Calculated properties

formula & symmetry & method & remark & calculated E$_{g}$ [eV] & experiment \\
\hline
γ2′-AuCd & - & r2SCAN & - & 0.00 & - \\
La$_{3}$CI$_{6}$ & P-1 & HSE06 & - & 1.23 & - \\
Zn$_{2}$BeO$_{3}$ & Cmc2$_{1}$ & G0W0 with spin-orbit coupling & - & 4.66 & - \\
Na$_{2}$GdYSe$_{4}$ & R-3m & r2SCAN & - & 2.30 & - \\
ZnSn$_{4}$Te$_{5}$ & P3m1 & r²SCAN+rVV10 & - & 0.50 & - \\
wurtzite-derived Mg2SbN3 & Cmc21 & G0W0 with spin-orbit coupling & - & 3.08 & - \\
NaAgAs$_{2}$Se$_{4}$ & Pc & HSE06 & - & 1.12 & - \\
KTmMo$_{2}$O$_{8}$ & Pbcn & HSE06 & 4f levels left out & 5.14 & - \\
InSb$_{3}$O$_{6}$ & P2$_{1}$ & HSE06 & - & 2.70 & - \\
BaMnF$_{6}$ & R-3m & HSE06 & - & 5.48 & - \\
stannic pyrophosphate & P2$_{1}$/c & HSE06 & - & 6.25 & - \\
Zn$_{2}$GeSe$_{4}$ & I-42m & DD-r²SCANH with spin-orbit coupling & - & 2.72 & - \\
Zn$_{2}$PdO$_{3}$ & P-4m2 & HSE06 & - & 1.42 & - \\
Ba$_{8}$Hf$_{3}$Zr$_{5}$O$_{24}$ & R-3m & HSEsol & - & 4.84 & - \\
AlVO$_{2}$(OH)$_{2}$ & C2/m & HSE06 & - & 3.13 & - \\
boron nitride & P6$_{3}$/mmc & HSE06 & - & 5.62 & band gap 6.4 eV (hexagonal, approximate) \\
Fe$_{4}$W$_{2}$O$_{9}$ & Cc & r²SCAN+U & - & 1.67 & - \\
OI-titanium(IV) oxide & - & r2SCAN & - & 2.61 & band gap 3.2 eV (brookite, direct) \\
RbAuAl2Te4 & P-1 & HSE06 & - & 2.43 & - \\
LiAlSi$_{2}$C$_{3}$ & Cmc2$_{1}$ & DD-r²SCANH & - & 3.52 & - \\
CuAuWTe$_{4}$ & I222 & HSE06 & - & 1.07 & - \\
CaZnSi$_{7}$P$_{2}$ & R3m & HSE06 & - & 0.00 & - \\
Ba$_{2}$Nb$_{5}$V$_{3}$O$_{11}$N & Amm2 & r2SCAN & - & 0.00 & - \\
ScTiN$_{2}$ & P4/nmm & r²SCAN+rVV10 & - & 0.00 & - \\